Computed values

When Pd2RuSc3Ge3 (space group Amm2) is calculated with r2SCAN, the mean Bader basin volume (Sc) is 10.9 Å³, the mean Bader basin volume (Ru) is 20.1 Å³, the mean Bader basin volume (Pd) is 20.1 Å³ and the mean Bader basin volume (Ge) is 19.5 Å³. We ran r2SCAN on ZnCu4Ca (space group F-43m) and found that its mean Bader charge (Ca) is 1.32 e, its mean Bader charge (Cu) is -0.32 e and its mean Bader charge (Zn) is -0.02 e. We ran r2SCAN+rVV10 on C12H8CdN10S2 (space group Aea2) and found that its electron mass (along a) is 1.8 m_e and its electron mass (along c) is 1.8 m_e. We ran r2SCAN+U on VGaIn2O6 (space group R3) and found that its bulk modulus is 191 GPa. When Y2CF (space group P2/m) is calculated with r2SCAN, the calculated band gap is 0.00 eV. We ran r2SCAN on RhCoCaSi2 (space group I-4m2) and found that its field gradient Vzz (Ca) is -1.80 ×10²¹ V/m², its field gradient's asymmetry (Ca) is 0.00, its quadrupole coupling size (Ca) is 1.77 MHz, its highest NQR line (Ca) is 0.380 MHz, its field gradient Vzz (Co) is -2.88 ×10²¹ V/m² and its field gradient's asymmetry (Co) is 0.00. We ran r2SCAN on DySm3N4 (space group Pm-3m) and found that its distance to the next valence band is 0.00 eV. We ran r2SCAN+rVV10 on GaTeCl (space group Pnnm) and found that its electrons per atom (filled shells, Ga 4s) is 1.1, its band centre from the valence band top (filled shells, Ga 4s) is -6.56 eV, its electrons per atom (filled shells, Ga 4p) is 1.8, its electrons per atom (filled shells, Te 5s) is 1.7, its band centre from the valence band top (filled shells, Te 5s) is -10.37 eV and its electrons per atom (filled shells, Te 5p) is 4.1.